Simulation summary

(101)-oriented alpha-cristobalite SiO2 with 4.9 Q3 Si-OH surface sites per nm², band of the Mo-O stretch of O bonded to Mo (mixed with the Si-O stretch of O bonded to Mo and Si; the lower in wavenumber of 2 such; one mode per cell) at the reacting site after the step O-MoOCl3* + H → O-MoOCl2* + HCl (earlier: MoOCl4 binds at O-H and loses Cl as HCl), 1.6 nm² cell by GGA-PBEsol (remark: the product may have lower forms) => mean length of the stretching bonds 1.665 Å